r2SCAN predicts that hexagonal Ti9N (#182) has a net magnetic moment μ of 0.0 μ_B/atom.

optB86b-vdW predicts that tetragonal Bi2OS2 (#129) has a net magnetic moment μ of 0.0 μ_B/atom.

r2SCAN predicts that tetragonal MgZr3Nb6 (#123) has a net magnetic moment μ of 0.0 μ_B/atom.

PBEsol predicts that monoclinic TlAcF6 (#11) has a net magnetic moment μ of 0.0 μ_B/atom.